- (321) Li2MgSi surface (P-43m, no. 215): r2SCAN meta-GGA (remark: perhaps lowered by a distortion) surface energy 0.84 J m-2
- (01-12) B2CrO6Sc surface (R-3, no. 148): r2SCAN meta-GGA surface energy 1.29 J m-2
- (111) BO3Y surface (Pnma, no. 62): r2SCAN meta-GGA surface energy 1.02 J m-2
- As4GeHg2Si (I-4, no. 82): HSEsol volume per atom 23.9 Å3/atom